- MgPt2Ga [Fm-3m]: LDA energy of formation -0.72 eV per atom
- ZrMnGaC [P6̄m2]: PBEsol density of states within about 0.2 eV of the Fermi level 0.612 states/eV per atom, spin polarisation near the Fermi level -23.08 %, largest spin moment on one atom 1.405 μB, magnetocrystalline anisotropy (positive for an easy axis) -0.065 meV/atom, magnetocrystalline anisotropy per volume (positive for an easy axis) -0.770 MJ/m³, orbital moment of the most magnetic element 0.003 μB